Simulation summary

Y2TeSeS [No. 12] by r²SCAN+rVV10 → electron effective mass along the b axis 0.73 mₑ, electron effective mass at 4° from c* 0.88 mₑ, effective mass of electrons at an angle of 4° to the crystallographic a axis 1.2 mₑ
TaScMn2O6 [No. 14] by r²SCAN+U → electron effective mass me* at 9° from c 0.96 mₑ, effective electron mass at 9° to the a* axis 1.2 mₑ, electron effective mass along the b axis 1.4 mₑ
SnK2O2 [No. 19] by r²SCAN → electron effective mass along the b axis 1.3 mₑ, electron effective mass along a 1.4 mₑ, electron effective mass along c 6.3 mₑ
Sr4OF6 [No. 137] by r²SCAN → me* (∥ ab) 0.59 mₑ, electron effective mass along c 0.53 mₑ
C10H7N3O5Zn [No. 9] by r²SCAN+rVV10 → electron effective mass along c 1.7 mₑ, electron effective mass perpendicular to the bc plane 21 mₑ
Sr3Li4As2P2 [No. 71] by r²SCAN → electron effective mass along the b axis 0.25 mₑ, electron effective mass along a 0.83 mₑ, electron effective mass along c 7.8 mₑ
RbGeB3O7 [No. 33] by r²SCAN → electron effective mass along a 0.53 mₑ, electron effective mass along the b axis 0.61 mₑ, electron effective mass along c 0.70 mₑ
Ti2NiAg2S6 [No. 162] by r²SCAN → me* (∥ ab) 1.7 mₑ, electron effective mass along c 2.2 mₑ
MgB2S4 [No. 14] by r²SCAN → me* (11° from [101]) 0.83 mₑ, me* (10° from [10−1]) 1.2 mₑ, electron effective mass along the b axis 5.2 mₑ
AuLaS2 [No. 12] by r²SCAN+rVV10 → effective electron mass m*e (∥ [101]) 0.18 mₑ, electron effective mass along the b axis 0.90 mₑ, me* (4° from [10−1]) 1.7 mₑ
ScTl5S4 [No. 12] by r²SCAN+rVV10 → electron effective mass along the b axis 0.24 mₑ, electron effective mass at 13° from c* 0.31 mₑ, effective mass of electrons at an angle of 13° to the crystallographic a axis 2.3 mₑ
K3Pa2NpN6 [C2/m] by r²SCAN → electron effective mass along the b axis 6.5 mₑ, effective mass of electrons at an angle of 2° to the crystallographic a axis 16 mₑ
InAuGeS3 [No. 63] by r²SCAN → electron effective mass along a 0.21 mₑ, electron effective mass along the b axis 0.32 mₑ, electron effective mass along c 0.56 mₑ
AgNO3 [R3c] by r²SCAN → me* (∥ ab) 1.1 mₑ, electron effective mass along c 7.0 mₑ
Gd3LaO4Br4 [No. 38] by r²SCAN+rVV10 → electron effective mass along a 4.1 mₑ, electron effective mass along the b axis 10 mₑ, electron effective mass along c 34 mₑ
spherocobaltite (cobaltous carbonate) by r²SCAN+U → me* (∥ ab) 2.9 mₑ, electron effective mass along c 4.2 mₑ
AgBSe2 [C2/m] by r²SCAN+rVV10 → electron effective mass me* at 23° from c 0.24 mₑ, electron effective mass along the b axis 0.35 mₑ, me* (16° from [101]) 1.5 mₑ
TmOI (thulium oxide iodide) [No. 129] by r²SCAN+rVV10 → me* (∥ ab) 2.0 mₑ, electron effective mass along c 2.0 mₑ
BaNb2O6 [Pmma] by r²SCAN → electron effective mass along the b axis 0.32 mₑ, electron effective mass along c 0.86 mₑ, electron effective mass along a 24 mₑ
Cs2Nb3O5Cl7 [C2/c] by r²SCAN+rVV10 → electron effective mass along the b axis 8.7 mₑ, electron effective mass me* at 14° from c 18 mₑ
C8H5ClN2O6 [No. 2] by r²SCAN+rVV10 → me* at 5° from b 4.2 mₑ, effective mass of electrons at an angle of 2° to the crystallographic a axis 15 mₑ
SnMnLi2Br6 [No. 146] by r²SCAN+U+rVV10 → me* (∥ ab) 2.9 mₑ, electron effective mass along c 2.9 mₑ
Rb2Y2UTe6 [C2/m] by r²SCAN+rVV10 → electron effective mass along a 3.1 mₑ, electron effective mass along the b axis 3.8 mₑ
ordered FeAs0.5P1.5 [No. 6] by r²SCAN → effective electron mass at 5° to the a* axis 0.90 mₑ, electron effective mass along the b axis 1.1 mₑ, electron effective mass me* at 5° from c 2.7 mₑ
SnCrO4 [No. 14] by r²SCAN+U → me* (14° from [10−1]) 1.2 mₑ, electron effective mass along the b axis 2.7 mₑ, me* (14° from [101]) 3.7 mₑ
NpNa6O6 [No. 148] by r²SCAN → me* (∥ ab) 10 mₑ, electron effective mass along c 18 mₑ
Sr4SBr6 [No. 137] by r²SCAN+rVV10 → me* (∥ ab) 0.38 mₑ, electron effective mass along c 0.34 mₑ
C4H14F5InN2 [No. 72] by r²SCAN+rVV10 → electron effective mass along c 0.73 mₑ, electron effective mass along the b axis 1.6 mₑ, electron effective mass along a 3.5 mₑ
InCd2CuS4 [No. 121] by r²SCAN → me* (∥ ab) 0.13 mₑ, electron effective mass along c 0.13 mₑ
RhCr2TlO8 [No. 164] by r²SCAN → me* (∥ ab) 1.1 mₑ
C20H34N4O8 [No. 2] by r²SCAN+rVV10 → electron effective mass along a 2.9 mₑ, me* at 10° from the (010) plane normal 22 mₑ
rhombohedral cesium tribromogermanate [No. 160] by r²SCAN+rVV10 → me* (∥ ab) 0.37 mₑ, electron effective mass along c 0.24 mₑ